We ran r²SCAN+rVV10 on C11H18O4 (space group P2_1, no. 4) and found that its elastic constant C44 is 10.2 GPa, its elastic constant C55 is 6.6 GPa, its elastic constant C66 is 6.8 GPa, its elastic constant C15 is 2.4 GPa, its elastic constant C25 is 3.4 GPa and its elastic constant C35 is 4.2 GPa.
We ran r²SCAN on Na5OsO6 (space group C2/m, no. 12) and found that its elastic constant C46 is -1.6 GPa.